Task: estimate the DFT-PBEsol result for Al3Sc (scandium trialuminide) (Pm-3m, No. 221) (L1_2 structure, uniaxial strain normal to (100), lateral lattice fixed) (remark: not checked against measurements; in r2SCAN an instability sets in before the peak).
Answer: ideal strength in uniaxial strain (first peak of the true stress) 18.4 GPa and engineering tensile strain at the peak stress 30 %